{"formula": "MnFe2Ni3", "sg": "No. 10", "xc": "MEAM (force field)", "remark": "without LO-TO splitting", "highest-frequency Γ mode without LO–TO splitting [cm^-1]": 274}
{"formula": "PbSnSSe", "sg": "No. 160", "xc": "DFT-PBE", "remark": "without LO-TO splitting", "highest-frequency Γ mode without LO–TO splitting [cm^-1]": 180}
{"formula": "W6Mo", "sg": "No. 148", "xc": "EAM (force field)", "remark": "without LO-TO splitting", "highest-frequency Γ mode without LO–TO splitting [cm^-1]": 244}
{"formula": "Hg2ZnSTe2", "sg": "Imm2", "xc": "SevenNet-0 (machine-learned potential)", "remark": "without LO-TO splitting", "highest-frequency Γ mode without LO–TO splitting [cm^-1]": 215}
{"formula": "InCu3O2", "sg": "No. 3", "xc": "DFT-PBEsol", "remark": "without LO-TO splitting", "highest-frequency Γ mode without LO–TO splitting [cm^-1]": 658}
{"formula": "TiVW2N2", "sg": "No. 44", "xc": "PET-OMAD-S (machine-learned potential)", "remark": "without LO-TO splitting", "highest-frequency Γ mode without LO–TO splitting [cm^-1]": 675}
{"formula": "ordered AlP0.5As0.5", "sg": "No. 160", "xc": "MACE-MPA-0 (machine-learned potential)", "remark": "without LO-TO splitting", "highest-frequency Γ mode without LO–TO splitting [cm^-1]": 396}
{"formula": "GeSb2Se2Te2", "sg": "R-3m", "xc": "DFT-PBEsol", "remark": "without LO-TO splitting", "highest-frequency Γ mode without LO–TO splitting [cm^-1]": 175}